{"formula": "O_i at the asymmetric 70° GB (10 -6 -4 1)/(8 -6 -2 -9), hcp Ru", "case": "MLIP stability rank 115/137 (rank 1 most stable), solute coverage 0.99 atoms/nm²", "xc": "RPBE", "remark": "not checked against measurements", "segregation energy from its most stable site in bulk Ru (negative if bound) [eV]": -0.23}